With r2SCAN+rVV10, we obtain for SiHCl3(ads) on clean Co(0001) (molecular adsorbate, areal density 1.19 nm⁻²) (remark: at best metastable, as a reacted form is lower in r2SCAN+rVV10) a shortest non-bonded adsorbate Cl to surface Co distance of 3.19 angstrom, a largest change in Si-Cl bond length on adsorption of 0.004 angstrom and a largest change in Si-H bond length on adsorption of 0.001 angstrom.